We ran hybrid DFT (HSE06) on N on O's site next to Sr on Hf's site in monoclinic HfO2 (space group P21/c) (remark: N_O–Sr_Hf(0) has rearranged away from the named sites; the host may rearrange around N_O–Sr_Hf(0)) and found that its metastable E(+/0) - E_VBM is 1.75 eV and its metastable E_CBM - E(+/0) is 3.93 eV. We ran DFT (r2SCAN) on the (0001) surface of dolomite-type SrSn(BO3)2 (space group R-3) (ending in half a plane of Sr over BO3) and found that its specific surface energy is 1.06 J m⁻². We ran DFT (r2SCAN) on the random-alloy phase of ZnxPb1−xS (x = 0.867) (space group F-43m) and found that its energy of mixing is 46.8 meV per atom, its symmetric Margules parameter W is 0.810 eV per shared site, its crystal density is 4.60 g/cm^3 and its unit-cell volume increase over the Vegard value is -1.8 %. When a dilute P solute in TaSiAs (space group P4/nmm) is calculated with DFT (r2SCAN) (remark: it replaces As), the solution energy at the solubility limit is 0.17 eV and the solute relaxation volume is -3.1 Å³ per solute atom. We ran hybrid DFT (HSE06) on the Ta–vacancy complex (Ta_Hf–v_Zr) in monoclinic HfZrO4 (HZO) (space group Pc) (ordered alloy phase) (remark: Ta_Hf–v_Zr(+1) can rearrange into a lower defect; the host may rearrange around Ta_Hf–v_Zr(+1); Ta_Hf–v_Zr can rearrange into a lower defect) and found that its total magnetic moment in charge state +1 is 0 μB. We ran hybrid DFT (HSE06) on the (110) surface plane of tetragonal HfO4V (space group I4_1md) (terminated by O over O and HfV, from the bulk band edges) and found that its VBM depth below vacuum is 7.36 eV. We ran PBE0 on the N–Si complex (N_O–Si_Zr) in m-zirconium dioxide (remark: the host may rearrange around N_O(+3)) and found that its complex binding energy ((N_O–Si_Zr)^{3+} from N_O^{3+} + Si_Zr^{0}, energy cost of separating the pair) is 2.59 eV. When tetragonal Se2Zr3 (space group I4/mmm) is calculated with r²SCAN+rVV10, the calculated 1L band gap is 0.00 eV. When the (010) surface plane of monoclinic Li5O5Ta (space group C2/m) (terminated by Li5O5Ta over Li5O5Ta, from the bulk band edges) is calculated with hybrid DFT (HSE06), the VBM depth below vacuum is 6.53 eV. We ran DFT (r2SCAN) on the (10-10) surface plane of trigonal Li13Sn5 (space group P-3m1) (terminated by Li5Sn over Li4Sn2) and found that its work function is 3.33 eV. We ran r²SCAN with HSE06 band edges on a Mg vacancy defect (v_Mg) in tetragonal Ga2GeMgN4 (space group I-42m) and found that its 300 K emission peak width (FWHM) for capture of a CBM electron by the -1 charge state is 0.49 eV. When a N substitutional on O (N_O) in orthorhombic AlInO4Zn (space group Cmcm) (Wyckoff position 8g (0.24, 0.51, 0.25), chemical potential limit giving the lowest defect formation energy) is calculated with r²SCAN with HSE06 band edges, the defect formation energy at mid-gap is 2.91 eV.